Simulation summary

Q: What does LDA give for ordered Ga₀.₅Al₀.₅Sb (space group Pmc2₁, no. 26) (remark: doubtful: it includes the strain energy of another functional's geometry)?
A: The formation enthalpy is -0.16 eV per atom.

Q: What does PET-OMat-S (machine-learned potential) give for vacancy-ordered double perovskite cesium hexaiodostannate?
A: The formation enthalpy is -1.06 eV per atom.

Q: What does PBE give for ordered W₀.₅Mo₀.₅Si₂ (space group I4₁/amd, no. 141) (remark: doubtful: it includes the strain energy of another functional's geometry)?
A: The formation enthalpy is -0.41 eV per atom.

Q: What does LAK give for TaAlN2 (space group P-6) (remark: doubtful: it includes the strain energy of another functional's geometry)?
A: The formation enthalpy is -0.80 eV per atom.

Q: What does PBEsol give for ordered Ta₀.₅Nb₀.₅ (space group Pm-3m, no. 221) (remark: doubtful: it includes the strain energy of another functional's geometry)?
A: The formation enthalpy is 0.01 eV per atom.

Task: estimate the LDA result for the niobium tungsten telluride NbW₃Te₈ (space group P-6m2, no. 187) (remark: doubtful: it includes the strain energy of another functional's geometry).
Answer: formation enthalpy -0.13 eV per atom

Task: estimate the PBE result for ordered Hf₀.₇₅Zr₀.₂₅O₂ (space group P1, no. 1) (remark: doubtful: it includes the strain energy of another functional's geometry).
Answer: formation enthalpy -3.45 eV per atom

Q: What does PBE+D3(BJ) give for Re₂SSe₂Te (space group P3m1, no. 156)?
A: The formation enthalpy is -0.10 eV per atom.

Q: What does r2SCAN give for cubic SnTiO3 (space group Pm-3m)?
A: The formation enthalpy is -2.35 eV per atom.

Q: What does PBE give for intermetallic Ru₂RhCoAl₄ (space group P4/mmm, no. 123)?
A: The formation enthalpy is -0.75 eV per atom.

Task: estimate the PBEsol result for Ga5N2Sb2As (space group C2).
Answer: formation enthalpy -0.12 eV per atom

Task: estimate the PET-OMat-S+D3(BJ) (machine-learned potential) result for CaCdI4 (space group C2/m).
Answer: formation enthalpy -1.40 eV per atom

Q: What does MACE-MPA-0 (machine-learned potential) give for intermetallic Fe₆CoMnNi₂ (space group P4mm, no. 99)?
A: The formation enthalpy is 0.03 eV per atom.

Q: What does PBEsol give for MnP-type ZrTe (space group Pnma)?
A: The formation enthalpy is -0.96 eV per atom.

Q: What does LAK give for W3Ag (space group P2/m) (remark: doubtful: it includes the strain energy of another functional's geometry)?
A: The formation enthalpy is 0.61 eV per atom.

Task: estimate the PET-OMat-S (machine-learned potential) result for intermetallic NiCuIn₄ (space group I422, no. 97).
Answer: formation enthalpy -0.05 eV per atom

Q: What does r2SCAN give for the strontium ruthenium sulfide Sr₃Ru₂S₇ (space group C2/m, no. 12) (remark: doubtful: it includes the strain energy of another functional's geometry)?
A: The formation enthalpy is -1.21 eV per atom.

Task: estimate the PBE result for AuVTe2 (space group P-3m1) (remark: not the ground state).
Answer: formation enthalpy -0.10 eV per atom

Task: estimate the PBEsol result for the scandium lead niobium oxide ScPb₂NbO₆ (space group P4/mmm, no. 123).
Answer: formation enthalpy -2.34 eV per atom

In experiments on MnP (Pnma), the formation enthalpy is -27 kcal/mol, or -0.585 eV/atom (298 K).
Q: What does PBEsol give for manganese phosphide (space group Pnma, no. 62)?
A: The formation enthalpy is -0.74 eV per atom.

Q: What does PBE give for the hafnium tin oxide HfSnO₄ (space group P-4m2, no. 115)?
A: The formation enthalpy is -2.45 eV per atom.

Q: What does PBE+U give for Ag6Mn2O7 (space group P2/c)?
A: The formation enthalpy is -0.74 eV per atom.

Task: estimate the PBE result for Sr2ZrSnS6 (space group P-3m1).
Answer: formation enthalpy -1.31 eV per atom

Q: What does PBE give for Ta3Nb5N8 (space group Pm) (remark: doubtful: it includes the strain energy of another functional's geometry)?
A: The formation enthalpy is -1.30 eV per atom.